Calculated properties

RPBE ΔSCF on r2SCAN+rVV10 geometries run on bare NiAl(110) surface, surface Al atom (bonded to 6 Ni and 4 Al, and to Cl of the adsorbate; 0.1 Å above the adsorbate-free surface's top heavy atom; one of 4 alike) beside intact adsorbed TaCl5, at a coverage of 1.08/nm² (remark: its lab check passed, but had no case like this; its calibration, in a metal, may not carry over) finished: EB(Al 2p3/2) (EF = 0, calibrated to one experimental line) = 72.88 eV
PBEsol ΔSCF on r2SCAN+rVV10 geometries run on clean α-Al₂O₃(0001) slab, surface Al atom (bonded to 3 O, and to O of the adsorbate; 0.3 Å above the adsorbate-free surface's top heavy atom) beside intact adsorbed H2O, at a coverage of 0.73/nm² (remark: its calibration, in a metal, may not carry over) finished: Al 2p3/2 binding energy (referenced to the vacuum level of the adsorbate-free surface, calibrated to one measured line) = 78.68 eV
PBEsol ΔSCF on r2SCAN+rVV10 geometries run on bare RuAl(110) surface, surface Al atom (bonded to 6 Ru and 3 Al, and to Cl of the adsorbate; level with the adsorbate-free surface's top heavy atom; one of 2 alike) beside reacted WCl5 (split into Cl3W (on Al and Ru) and 2 × Cl (on Al and Ru)), at a coverage of 1.00/nm² (remark: its lab check passed, but had no case like this; its calibration, in a metal, may not carry over; other products may be lower) finished: EB(Al 2p3/2) (EF = 0, calibrated to one experimental line) = 72.29 eV
HSE06 ΔSCF on r2SCAN+rVV10 geometries run on AlN (101̄0) face with all top aluminum sites singly occupied by NH₂ and all top nitrogen sites singly occupied by hydrogen, Al atom (in AlBr2; bonded to 2 Br, and to 3 N of the surface) of the adsorbed product of the step N-H* + AlBr3 → N-AlBr2* + HBr, at a coverage of 1.08/nm² (remark: its lab check passed, but had no case like this; its calibration, in a metal, may not carry over; the product may have lower forms) finished: Al 2p3/2 binding energy (referenced to the vacuum level of the adsorbate-free surface, calibrated to one measured line) = 78.61 eV
r2SCAN ΔSCF on r2SCAN+rVV10 geometries run on α-cristobalite SiO2(101) with 4.9 single silanols per nm², Al atom (in C4H10AlO; bonded to O and C, and to 2 O of the surface) of the adsorbed product of the step O-H* + AlMe2(OiPr) → O-AlMe(OiPr)* + CH4, coverage 0.61 per nm² (remark: its lab check passed, but had no case like this; its calibration, in a metal, may not carry over; the product may have lower forms) finished: Al 2p3/2 binding energy (referenced to the vacuum level of the adsorbate-free surface, calibrated to one measured line) = 79.44 eV